Calculated properties

In experiments on BaZrO3 (Pm-3m), the electronic permittivity is 4. When cubic BaZrO3 (#221) is calculated with PBE, the average high-frequency dielectric constant is 4.877, the long-wavelength refractive index n∞ averaged over polarisation directions is 2.208 and the double refraction (ne − no) is 0.000.
When GaAlP2 (P-4m2) (-2.4% biaxial strain in the (100) plane, other dimensions held) is calculated with PBEsol (remark: doubtful), the average high-frequency dielectric constant is 9.337 and the long-wavelength refractive index n∞ averaged over polarisation directions is 3.056.
When Al4Sb3P (P-43m) (+1% uniaxial strain along [111]) is calculated with PBEsol (remark: doubtful), the average high-frequency dielectric constant is 11.47.
We ran PBEsol on LiBiO3 (R3c) (on the lattice of LiNbO3) (remark: doubtful) and found that its average high-frequency dielectric constant is 6.345 and its long-wavelength refractive index n∞ averaged over polarisation directions is 2.519.